Computed values

Crystal, Symmetry, Theory, Remark, ΔH_mix relative to ScS (Fm-3m) and ScSe (Fm-3m) [meV/atom]
Sc4SeS3, Pm-3m, SCAN, doubtful: it includes the strain energy of another functional's geometry, 21.38